crystal, theory, remark, result
YH2(111)/Nb4O5(100) interface, r²SCAN+rVV10, -, work of interfacial separation 2.29 J/m^2; minimum distance across the interface d_min 1.94 angstrom; contact potential difference Φ(film) − Φ(substrate) -1.34 eV
NiAl(110)/TaB(111), r²SCAN+rVV10, -, work of separation (WoS) 3.74 J/m^2; work of adhesion (lesser of the work of separation and twice the metal surface energy) 3.74 J/m^2; contact angle θ 30 degrees; separation between the metal and substrate slabs 1.70 angstrom
Au(111)/LiGaO2(010), r²SCAN+rVV10, this method failed a lab check: a work of adhesion's change between two substrates, work of separation (WoS) 1.02 J/m^2; work of adhesion (lesser of the work of separation and twice the metal surface energy) 1.02 J/m^2; contact angle θ 100 degrees
I-42d CuInTe2(110) on F-43m LuNiSb(110), r²SCAN+rVV10, -, work of interfacial separation 1.73 J/m^2; minimum distance across the interface d_min 2.59 angstrom; interface dipole 0.28 eV
Os(0001)/tetragonal MoO2(101) interface, r²SCAN+rVV10, -, work of interfacial separation 3.55 J/m^2; minimum distance across the interface d_min 2.02 angstrom
TiN(100)/VN(100) interface, r²SCAN+rVV10, -, work of interfacial separation 3.04 J/m^2; minimum distance across the interface d_min 2.03 angstrom; contact potential difference Φ(film) − Φ(substrate) -0.97 eV
Rh(111)/MoSi2(101), r²SCAN+rVV10, this method failed its lab check, work of separation (WoS) 4.64 J/m^2; work of adhesion (lesser of the work of separation and twice the metal surface energy) 4.64 J/m^2; contact angle θ 42 degrees
Fddd TiGe2(010) on P63/mmc SrCuAs(0001), r²SCAN+rVV10, this method failed a lab check: work of separation, work of interfacial separation 1.10 J/m^2
Na(110)/Ti2N(110), r²SCAN+rVV10, -, work of separation (WoS) 1.16 J/m^2; work of adhesion (lesser of the work of separation and twice the metal surface energy) 0.53 J/m^2; contact angle θ 0 degrees; separation between the metal and substrate slabs 2.26 angstrom
ScS(100)/Cu2SiS3(010) interface, r²SCAN+rVV10, this method failed a lab check: work of separation, work of interfacial separation 1.10 J/m^2
Bi(0001)/polar orthorhombic hafnia-type HfO2(100), r²SCAN+rVV10, this method failed a lab check: a work of adhesion's change between two substrates, work of separation (WoS) 0.41 J/m^2; work of adhesion (lesser of the work of separation and twice the metal surface energy) 0.41 J/m^2; contact angle θ 72 degrees
Cmcm Nb2B3(010) on P4/mbm Mo3B2(100), r²SCAN+rVV10, -, work of interfacial separation 5.60 J/m^2; minimum distance across the interface d_min 2.47 angstrom; contact potential difference Φ(film) − Φ(substrate) 0.61 eV